[r2SCAN] MnCu3Al4 (P4/mmm): density of states within about 0.4 eV of the Fermi level = 0.273 states/eV per atom, spin polarisation near the Fermi level = -16.84 %, largest spin moment on one atom = 3.078 μB
[HSE06] orthorhombic RuWO₅ (No. 51), (100) surface plane, 5.8 Å thick film (remark: doubtful: it includes the strain energy of another functional's geometry): surface energy = 1.11 J/m2
[r2SCAN+rVV10] rhombohedral Cd₂HgO₃ (No. 166), (112̄0) surface plane, 5.1 Å thick film: calculated band gap = 0.80 eV
[HSE06] monoclinic HfGe₃O₈ (No. 12), In-on-Ge substitution (site 2 of 2), 1 in every 9 substituted (remark: doubtful: it includes the strain energy of another functional's geometry): substitution energy = 3.23 eV
[r2SCAN+rVV10] tetragonal Cu₂InMnSe₄ (No. 121), Ni-on-Mn substitution, 1 in every 4 substituted: density of states within about 0.4 eV of the Fermi level = 0.439 states/eV per atom, spin polarisation near the Fermi level = 29.83 %, net spin moment of the cell = 14.85 μB, largest spin moment on one atom = 4.275 μB
[r2SCAN+D3(BJ)] monoclinic Cs₅H₄Br (No. 12), (010) surface plane, 9.1 Å thick film: electron affinity = 0.46 eV
[MGGAC] PdAu₄In, (100)-oriented slab, ≈9-Å-thick layer with the outermost Au substituted by Ni, indices in the ordered crystal's lattice basis: spin polarisation near the Fermi level = -24.69 %, largest spin moment on one atom = 0.906 μB
[HSE06] MnNiN2 (I-42d), (110) surface, 7.5 Å film (remark: doubtful: it includes the strain energy of another functional's geometry): surface energy = 1.13 J/m2
[HSE06] monoclinic HfTe₃ (hafnium tritelluride) (No. 11), Bi-on-Hf substitution, 1 in every 8 substituted (remark: doubtful: it includes the strain energy of another functional's geometry): substitution energy = 3.47 eV
[optB88-vdW] trigonal Ti₃S₄Se₂ (No. 156), neutral S vacancy (site 4 of 4), 36-atom host supercell: density of states within about 0.4 eV of the Fermi level = 0.475 states/eV per atom
[MS-B86bl] trigonal YIr₂O₆ (No. 162) (remark: not the ground state): density of states within about 0.2 eV of the Fermi level = 0.325 states/eV per atom, spin polarisation near the Fermi level = -20.33 %, largest spin moment on one atom = 0.890 μB
[HSE06] trigonal InAl₄BAs₆ (No. 156), Ge-on-As substitution (site 4 of 6), 1 in every 24 substituted (remark: doubtful: it includes the strain energy of another functional's geometry): substitution energy = 1.70 eV
[HISS] YAl3O6, (100) film, about 10 Å thick (on the ordered crystal's own axes): ionization energy = 6.62 eV
[PBEsol] tetragonal Ti₂GeO₆ (No. 136), (001) surface plane, 4.4 Å thick film: electron affinity = 3.80 eV
[HSE12s] orthorhombic KAuSe (No. 63), (100) surface plane, 9.7 Å thick film: ionization energy = 4.89 eV
[r2SCAN+SOC] orthorhombic ordered Sn₀.₂₅Ge₀.₇₅ (No. 44), (010) surface plane, d_slab = 13.7 Å, hydrogen termination (remark: doubtful: it includes the strain energy of another functional's geometry): surface energy relative to the bulk and H2 molecules = 0.296 J/m²
[r2SCAN] Sc10Sb3As3 (P-62m): density of states within about 0.4 eV of the Fermi level = 0.745 states/eV per atom
[MS-B86bl] tetragonal Ba₂AgGa₄Ge₃ (No. 115), neutral interstitial Ga, supercell size: 30 atoms, reference: pure elements (remark: doubtful: it includes the strain energy of another functional's geometry): defect formation energy = 1.30 eV
[PBEsol] CaHI, Sr substituting for Ca in a sheet, 25% Sr: ionization energy = 6.51 eV
[r2SCAN] Nb2Mo3 (R-3m), neutral B interstitial, 35-atom cell, Nb-rich: defect formation energy = 1.18 eV
[LDA] Ti6CuTe2, (10-10) film, about 12 Å thick (on the ordered crystal's own axes), with V for the outermost Ti: net moment = 0.28 μB/atom
[Stillinger-Weber (force field)] rhombohedral ordered Cd₀.₂Zn₀.₈S₀.₄Te₀.₆ (No. 160): bulk modulus = 75 GPa
[r2SCAN] triclinic ordered CsTiTe₀.₅Se₁.₅ (No. 1): transverse speed of sound in a polycrystal = 1.245 km/s, elastic Debye temperature = 123.4 K
[HSE06+D3(BJ)] AsP (R-3m), sheet, 3 layers: density of states within about 0.2 eV of the Fermi level = 0.089 states/eV per atom
[r2SCAN+rVV10] Rb4Zn2PbSn (Amm2), neutral Sn-on-Pb antisite, 32-atom cell, from the pure elements: defect formation energy = -0.18 eV
[HISS] orthorhombic ordered Cd₀.₈Hg₀.₂S₀.₈Se₀.₂ (No. 44), (010) surface plane, 4.2 Å thick film: ionization energy = 6.40 eV
[r2SCAN] tetragonal Cs₂SnCl₃Br (No. 107): energy of formation = -1.78 eV/atom
[PET-OMat-S (machine-learned potential)] 1T-vanadium diselenide (No. 164), Sn-on-vanadium substitution, 1 in every 9 substituted (remark: not the ground state; doubtful: it includes the strain energy of another functional's geometry): substitution energy = 1.93 eV
[PBEsol] tetragonal Fr₄HfTe₄ (No. 121), (110) surface plane, 16.4 Å thick film: electron affinity = 1.98 eV
[r2SCAN] rhombohedral HfW₂Fe₉ (No. 166), neutral W vacancy, supercell size: 36 atoms, reference: pure elements: defect formation energy = 3.09 eV
[HSE06] CsCrSe2 (R-3m), Sb substituting for Se, 1 in 14: calculated gap between filled and empty levels = 0.471 eV, net spin moment of the cell = 22 μB, largest spin moment on one atom = 3.324 μB
[MS-B86bl] monoclinic ordered NbMoS₁.₅Se₂.₅ (No. 8) (remark: doubtful: it includes the strain energy of another functional's geometry): energy of formation = -0.76 eV/atom